reaction Al(CH3CH(CH2)CH3)3* → Al(CH3CH(CH2)CH3)2* + CH3CH(CH2)CH3* on Al/Ni-terminated NiAl(110) precovered with 1.8 CH3CH(CH2)CH3 per nm², 1.64 nm² cell by rev-vdW-DF2 (remark: this method missed its lab check on clean surfaces' barriers; the clean surface's value is doubtful) => ΔΔE_TS (covered − clean, each vs. gas phase) -0.08 eV